[HSE06+BSE] O2Te (space group Fdd2), +2% uniaxial deformation along [010], cell otherwise fixed: lowest optically allowed excitonic transition energy = 4.508 eV, real part of the complex refractive index at 589 nm with excitonic effects = 2.330 [experiment: unstrained O2Te (paratellurite, P41212): refractive index = 2.41 (single crystal)]
[HSE06+BSE] O5Ta2 (space group Cmmm), strained +5.4% in shear between [100] and [010]: lowest optically allowed excitonic transition energy = 4.039 eV, real part of the complex refractive index at 589 nm with excitonic effects = 2.322 [experiment: unstrained O5Ta2 (phase not stated): refractive index = 2.28 (at 400 nm)]
[G0W0+BSE] CaCl2N2 (space group C2/m), +2.4% isotropic strain within the (001) plane: lowest optically allowed excitonic transition energy = 7.878 eV, real part of the complex refractive index at 589 nm with excitonic effects = 1.545
[HSE06+BSE] HfSiO4 (space group I41/amd), +2% biaxial strain in the (100) plane, other dimensions held: lowest optically allowed excitonic transition energy = 6.296 eV, real part of the complex refractive index at 589 nm with excitonic effects = 2.031